Calculated properties

According to r2SCAN+rVV10, RbIrF6 in R-3m has a formation energy from the elements of -2.16 eV per atom. At the HSE06 hybrid DFT level, TaTiVSi6 in Fmm2 shows a formation energy from the elements of -0.39 eV per atom. At the DFT-LDA level, Cd$_{4}$Se$_{2}$STe in Pm shows a formation energy from the elements of -0.51 eV per atom. At the BEEF-vdW level, AgCuGa2SeSTe2 in P1 shows a formation energy from the elements of -0.37 eV per atom. According to DFT (PBEsol), CsLuScF$_{7}$ in Amm2 has a formation energy from the elements of -3.80 eV per atom. At the mBEEF level, Hg2GeSiAs4 in I-4 shows a formation energy from the elements of -0.05 eV per atom. At the DFT (PBEsol) level, YPd6Sb in P4/mmm shows a formation energy from the elements of -0.62 eV per atom. At the DFT-LDA level, stannite Cu$_{2}$HgSiTe$_{4}$ shows a formation energy from the elements of -0.05 eV per atom. At the BEEF-vdW level, ZrSn$_{2}$S$_{2}$Se$_{4}$ in C2/m (remark: doubtful: it includes the strain energy of another functional's geometry) shows a formation energy from the elements of -0.64 eV per atom. At the AM05 level, Mg$_{3}$Zn$_{4}$Te$_{7}$ in R3m (remark: doubtful: it includes the strain energy of another functional's geometry) shows a formation energy from the elements of -0.56 eV per atom. According to r2SCAN meta-GGA, TaNi$_{6}$Si$_{4}$ in P$\bar{6}$m2 has a formation energy from the elements of -0.52 eV per atom. According to SevenNet-l3i5 (machine-learned potential), WTiSi$_{3}$C$_{5}$ in P3m1 has a formation energy from the elements of 0.01 eV per atom. At the HSE06 hybrid DFT level, Al4GaN4As in Imm2 (remark: doubtful: it includes the strain energy of another functional's geometry) shows a formation energy from the elements of -0.89 eV per atom. At the optB88-vdW level, Rb2CaThO4 in P2/m shows a formation energy from the elements of -2.97 eV per atom. According to DFT (PBEsol), Cs2RbK3At6 in No. 8 has a formation energy from the elements of -1.46 eV per atom. According to DFT (PBEsol), KNaGa$_{2}$Si$_{2}$ in P4mm has a formation energy from the elements of -0.05 eV per atom. At the DFT-LDA level, Ga$_{5}$P$_{4}$Sb in Imm2 shows a formation energy from the elements of -0.34 eV per atom. According to WC, SrScPt$_{2}$Ga$_{4}$ in Amm2 (remark: doubtful: it includes the strain energy of another functional's geometry) has a formation energy from the elements of -0.76 eV per atom. According to DFT (PBEsol), Sc$_{2}$InN$_{3}$ in C2/m has a formation energy from the elements of -1.29 eV per atom. According to optB86b-vdW, Sr$_{4}$TeSe$_{3}$ in R$\bar{3}$m (remark: doubtful: it includes the strain energy of another functional's geometry) has a formation energy from the elements of -2.05 eV per atom. According to DFT (PBEsol), Cd$_{3}$Hg$_{2}$Se$_{2}$Te$_{3}$ in R3m has a formation energy from the elements of -0.33 eV per atom. At the DFT (PBEsol) level, AgAsF$_{4}$ in P4/mmm shows a formation energy from the elements of -1.53 eV per atom. At the SevenNet-0 (machine-learned potential) level, CoPd3Si8 in Pm-3m shows a formation energy from the elements of -0.33 eV per atom. According to r2SCAN meta-GGA, ScSb$_{2}$S$_{4}$Br in C2/m has a formation energy from the elements of -1.00 eV per atom. According to BEEF-vdW, GeSnS$_{2}$Se$_{2}$ in Pm has a formation energy from the elements of -0.24 eV per atom. According to r2SCAN meta-GGA, Cr2SiMoC4 in P3m1 has a formation energy from the elements of 0.26 eV per atom. At the optPBE-vdW level, Ca$_{2}$AlNbO$_{6}$ in I4/m shows a formation energy from the elements of -3.28 eV per atom. At the r2SCAN meta-GGA level, TlInPd$_{2}$F$_{6}$ in Fm$\bar{3}$m shows a formation energy from the elements of -1.54 eV per atom. At the LDA+SOC level, Sc2GaAlN4 in P3m1 shows a formation energy from the elements of -1.52 eV per atom. At the r2SCAN meta-GGA level, Ag$_{9}$Au in P4/mmm shows a formation energy from the elements of -0.02 eV per atom. According to vdW-DF3-opt1, Ba$_{2}$Y$_{2}$AgAuSe$_{2}$Te$_{4}$ in Amm2 has a formation energy from the elements of -1.41 eV per atom. According to vdW-DF3-opt1, TiNbAl6 in P4/mmm has a formation energy from the elements of -0.42 eV per atom.